Computed values

r²SCAN run on Ge4P7N [R3] finished: DOS within ~0.4 eV of EF = 0.226 states/eV per atom
r2SCAN+D3(BJ) run on Ca3N2 [P-3m1, trigonal], (10-11)-oriented surface, 17.8 Å thick film (remark: doubtful: it includes the strain energy of another functional's geometry) finished: E_surf = 1.0 J m-2
WC run on MnFe3PtNi3 [P4mm, tetragonal] finished: DOS within ~0.2 eV of EF = 0.769 states/eV per atom, spin polarization near the Fermi level = -54.01 %, largest on-site spin moment = 3.453 μB
PBEsol run on Mg7ZnSeTe7 [Pmm2, orthorhombic] finished: formation energy per atom = -0.8 eV/atom